rhombohedral intermetallic NiAgAl3 in R3m, #160 by DFT-PBEsol => bulk modulus B 108 GPa
orthorhombic intermetallic W5Ag in Cmmm, #65, (100) facet, 9.1 Å thick layer by DFT-r2SCAN => average DOS within approximately ±0.2 eV of the Fermi level 0.930 states/eV per atom